A surface Hf atom (bonded to 6 O, and to O of the adsorbate; 1.8 Å below the adsorbate-free surface's top heavy atom; one of 2 alike) beside reacted tBuCOOH (split into C5H9O2 (on Hf) and H (on O)) on hydroxylated monoclinic HfO2(-111), with 2.3 terminal OH and 2.3 bridging OH per nm² (coverage 0.76 per nm²) was studied in r2SCAN on r2SCAN+rVV10 geometries (remark: other products may be lower), where its Bader effective charge of hafnium in the ground state equals 2.67 e and its final-state partial charge on Hf from Bader analysis, including the charge of the core hole equals 2.82 e.